Calculated properties

Calculations on the reaction Sr* + F* + CH3COOH(g) → Sr(CH3COO)* + HF(g) at a top Sr atom (originally bonded to 7 F) on SrF2(111) (1.29 nm² cell) with r2SCAN+rVV10 (remark: not checked against measurements) yield a ligand uptake energy (negative = exothermic) of 0.21 eV.
With r2SCAN+rVV10, we obtain for the reaction Hf* + Cl* + CF3COOH(g) → Hf(CF3COO)* + HCl(g) at a top Hf atom (originally bonded to 4 O and 3 Cl) on chlorinated m-HfO₂(1̄11) with 9.2 Cl/nm² (cell area 1.31 nm²) (remark: not checked against measurements; includes the strain of a crowded layer; may include a rearrangement of the surface) a ligand uptake energy (negative = exothermic) of -0.79 eV.
Calculations on the reaction Al(HCOO)* + F* + HCOOH(g) → Al(HCOO)2* + HF(g) at a top Al atom (originally bonded to 5 F) on α-AlF₃(112̄0) (cell area 1.39 nm²) with HSE06-D3(BJ)//r2SCAN+rVV10 (remark: not checked against measurements) yield a ligand uptake energy (negative = exothermic) of -1.04 eV.
With ωB97M-V//r2SCAN+rVV10, we obtain for the reaction Mn* + Cl* + CH3OH(g) → Mn(OCH3)* + HCl(g) at a top Mn atom (originally bonded to 5 Cl) on MnCl₂(101̄4) (cell area 1.58 nm²) (remark: not checked against measurements) a ligand uptake energy (negative = exothermic) of 0.46 eV.